First-principles data

MS-PBEl predicts that SrReTeO$_{6}$ (space group #149) has a ΔH$_{f}$ of -1.61 eV/atom. vdW-DF-cx gives CsFeF6 (space group R-3) a highest spin magnetic moment among all atomic sites of 2.283 μ_B. SevenNet-l3i5 (machine-learned potential) gives MoRu$_{2}$Ni (space group #123) (+1.6% [100] uniaxial strain) an atomic volume of 13.7 A^3/atom. v2-sregTM predicts that Ag$_{2}$In$_{2}$GaSn$_{3}$ (space group #21) ((100) biaxial strain, ε = +2%) (remark: doubtful) has an electronic density of states near the Fermi level (within about 0.2 eV) of 0.347 states/eV per atom. PBEsol gives Sr$_{3}$Rh$_{7}$Cu$_{2}$ (space group #166) (at 2.5 GPa) an electronic density of states near the Fermi level (within about 0.4 eV) of 1.156 states/eV per atom. EAM (force field) gives Ta$_{8}$Co (space group #139) ((001) biaxial strain, ε = -1%) an atomic volume of 17.2 A^3/atom. HSE06@PBE predicts that Ga6PAs5 (space group Cm) (-1% biaxial strain in the (010) plane) has a calculated smallest direct gap of 1.524 eV. PBEsol gives MgHg2Zn3Se6 (space group Cm) an avg. NN distance at the Se site (4 neighbors) of 2.536 Å. HSE06 gives ZrTa$_{3}$Pt$_{2}$Ge$_{4}$ (space group #8) (+1% [001] uniaxial strain) an electronic density of states near the Fermi level (within about 0.2 eV) of 0.281 states/eV per atom, a strain energy of 0.682 meV/atom and a uniaxial stress (tension positive) of 1.202 GPa. r2SCAN predicts that Cr$_{3}$Au$_{5}$ (space group #65) (at 6 GPa) (remark: not the ground state) has an electronic density of states near the Fermi level (within about 0.2 eV) of 0.474 states/eV per atom, a spin polarisation of the electronic states near the Fermi level of 32.99 % and a highest spin magnetic moment among all atomic sites of 3.886 μ_B. r2SCAN gives Cr2Co3 (space group I4/mmm) (remark: doubtful) a net spin moment of 0.50 μB per atom. rVV10 gives C₁₂H₈AuN₅O₃ (space group C2) ((001) biaxial strain, ε = +0.75%) a strain energy of 0.125 meV/atom and a mean in-plane normal stress in the tension-positive convention of 0.323 GPa. PET-OMat-S (machine-learned potential) predicts that La$_{3}$BiSe$_{2}$ (space group #164) (remark: without LO-TO splitting) has a top zone-centre optical mode of 161 cm-1. PBEsol gives Fe$_{3}$Pd$_{4}$Si (space group #139) (remark: not the ground state; doubtful) an electronic density of states near the Fermi level (within about 0.4 eV) of 1.107 states/eV per atom. HSE06 gives Ba$_{2}$SnBi$_{2}$ (space group #71) an electronic density of states near the Fermi level (within about 0.2 eV) of 0.357 states/eV per atom. r2SCAN+D3(BJ) gives C$_{14}$H$_{10}$B$_{2}$Cl$_{4}$O$_{4}$ (space group #2) a lowest q = 0 optical phonon frequency ν$_{opt}$ (minus sign if imaginary) of 52.17 cm-1.